Formula	Space group	Case	Method	Remark	Result
Pa<sub>3</sub>Sb<sub>4</sub>(110) slab	I-43d	top layer a half layer of Pa, then Sb	r2SCAN+rVV10	-	mean surface energy 1.27 J/m²; mean tensile surface stress averaged over directions 0.5 N/m
CdZnGe<sub>2</sub>P<sub>4</sub>	I-4	O on the P site (O<sub>P</sub>)	r2SCAN with HSE06 band edges	-	zero phonon line (hole capture at charge -1) 0.93 eV; relaxation energy (hole capture at charge -1) 0.27 eV; mean phonon energy (hole capture at charge -1) 26 meV; lower bound on the Huang Rhys factor (hole capture at charge -1) 10.4; classical barrier to nonradiative capture (hole capture at charge -1) 0.41 eV; emission peak if radiative (hole capture at charge -1) 0.66 eV
Sc8CO3N3	R-3m	(10-11) surface, ending in O2N over 4 Sc and, on the other side, ending in 4 Sc over CON2	r2SCAN	-	mean surface energy 2.40 J/m²; mean tensile surface stress averaged over directions -1.4 N/m
monoclinic hafnium(IV) oxide	P2<sub>1</sub>/c	N on the O site adjacent to Sc on the Hf site (N<sub>O</sub>–Sc<sub>Hf</sub>)	r2SCAN	N_O–Sc_Hf(+3) has rearranged away from the named sites	binding energy (positive if they attract) (N_O(+4) + Sc_Hf(-1) → N_O–Sc_Hf(+3)) 1.43 eV
InSbSe	Cm	I on the Se site (I<sub>Se</sub>), 2a site at x = 0.89, y = 0, z = 0.22, growth conditions giving the lowest defect formation energy	r2SCAN+rVV10 with HSE06 band edges	further charges may be stable	formation energy with Fermi level at valence band top (charge +1) 0.19 eV; formation energy with Fermi level at valence band top (charge 0) 1.50 eV; formation energy with Fermi level at valence band top (charge -1) 2.72 eV
FeCoP(210) slab	Pnma	top layer P, then Fe	r2SCAN	-	work function 4.8 eV
La2ScAlO6	P21/c	Al on Sc's site	r2SCAN with HSE06 band edges	-	zero phonon line (electron capture at charge +1) 5.41 eV; relaxation energy (electron capture at charge +1) 0.89 eV; mean phonon energy (electron capture at charge +1) 58 meV; lower bound on the Huang Rhys factor (electron capture at charge +1) 15.3; classical barrier to nonradiative capture (electron capture at charge +1) 5.72 eV; emission peak if radiative (electron capture at charge +1) 4.52 eV
Hg<sub>2</sub>ZnS<sub>3</sub>	Cmc2<sub>1</sub>	Ni on the Zn site (Ni<sub>Zn</sub>)	r2SCAN with HSE06 band edges	further charges may be stable	transition level above valence band (+1/0) 0.39 eV; transition level below conduction band (+1/0) 0.87 eV
cubic barium zirconium oxide(100) slab	Pm-3m	top layer BaO, then ZrO<sub>2</sub>, from the bulk band edges	r2SCAN	-	ionization energy 4.0 eV
MnPt8	I4/mmm	(100) surface, ending in half a plane of Pt over 3 Pt	r2SCAN	-	work function 5.4 eV
CaCu2S2	P-3m1	(10-11) surface, ending in Cu over S	r2SCAN	-	outer atoms move out from slab middle (Cu) -0.71 Å
magnesium orthotellurate	R-3	H interstitial defect (H<sub>i</sub>)	DD-RSH-CAM	-	transition level above valence band (+1/-1) 5.86 eV; transition level below conduction band (+1/-1) 1.37 eV